Calculated properties

[ωB97M-V/C-PCM//B3LYP-D4] breaking of the germanium-germanium bond in GeH(GeH3)F-GeH3 (a molecular model of germanium) by liquid water, model with 3 extra explicit waters, reacting associatively in pure water (remark: this method missed its lab check; no saddle was found, so a constrained structure stands in for it; in ωB97M-V/SMD it lies below a neighboring minimum, so is no barrier from that side): Gibbs free energy of the first transition state (Ge-O bond formation) relative to the separated reactants at 25 °C = 28.9 kJ mol⁻¹
[ωB97M-V/C-PCM//B3LYP-D4] aqueous-phase oxidation of SiHF2-GeH3 (a cluster representing SiGe) at the Si-Ge bond by the HO2⁻ ion, stepwise oxidative pathway, 1 M etchant, 3 added explicit waters (remark: this method missed its lab check; no saddle was found, so a constrained structure stands in for it; in ωB97M-V/SMD it lies below a neighboring minimum, so is no barrier from that side): Gibbs free energy of the first transition state (Si-O bond formation) relative to the separated reactants at 25 °C = 26.0 kJ mol⁻¹
[LC-ωPBE-D3(BJ)/SMD//B3LYP-D4] aqueous cleavage of the Ge-F bond of [GeF5-F]²⁻ by OH⁻, explicit solvation by 3 extra waters, 1 molar etchant, dissociative channel (remark: this method missed its lab check; no saddle was found, so a constrained structure stands in for it; continuum solvation is poor at so high a charge): Gibbs energy of the first transition state relative to the separated reactants (Ge-F breaks, 25 °C) = 143.2 kJ/mol, free energy of the second transition state (Ge–O bond formation and hydrogen transfer) with respect to the isolated reactants at 25 °C = 145.8 kJ mol⁻¹
[r²SCAN-D4/SMD//B3LYP-D4] oxidative attack of peracetic acid on the Ge–Si bond of Ge(OH)2F–SiH3 (a cluster mimicking SiGe) in aqueous medium, stepwise oxidative pathway, 1 M etchant, 3 added explicit waters (remark: this method missed its lab check; in ωB97M-V/SMD it lies below a neighboring minimum, so is no barrier from that side): ΔG‡(TS1) vs. separated reactants (Ge–O formation + H transfer, 25 °C) = 23.3 kJ mol⁻¹